First-principles data

free-standing (101) slab of tetragonal (P42/nmc) HfO<sub>2</sub> with 6 cation layers, indexing cell: 3.6 × 3.6 × 5.2 Å, surfaces: bare, defects per 45 Å² cell: 2 Nd_Hf and 1 V_O, dopant position: outermost cation layer by one-shot HSE06 on r²SCAN+rVV10 orbitals and geometries (remark: not checked against measurements; the doped film is only metastable) → solution energy (taking up hexagonal Nd2O3 and giving off monoclinic HfO2) -1.164 eV per Nd